Calculated properties

We ran transition-state theory on optB88-vdW//r²SCAN+rVV10 on the reaction InCp → In* + C5H5* (InCp = (cyclopentadienyl)indium) on non-crystalline Al2O3 with 7.2 surface OH groups per square nanometer (lateral cell area 1.11 nm², under 10 Pa of gas) (remark: r2SCAN+rVV10 missed its lab check on sticking probabilities; a higher saddle may lie on the way; one patch of a glass that a learned potential made; other bonds change too; the adsorbed molecule has a nearly broken bond; the slab has a lower form; with estimated vibrations) and found that its decadic logarithm of the rate coefficient in s⁻¹ for reaction out of the adsorbed state at 250 °C is 4.0.